[r²SCAN] DyCuSb2 (P4/nmm): unscreened Drude plasma frequency ħω_p = 5.04 eV, minimum unscreened ħω_p over polarizations = 2.26 eV, lowest plasmon energy = 15.37 eV, solar absorptivity of the opaque material = 45 %, luminous transmittance of a 10 nm thick film = 26 %, width of the photon-energy range with hyperbolic dispersion = 0.00 eV
[r2SCAN+rVV10] SrCuBi2 (I4/mmm): average QTAIM atomic volume of Sr = 19.8 Å3, average QTAIM atomic volume of Cu = 16.9 Å3, average QTAIM atomic volume of Bi = 36.8 Å3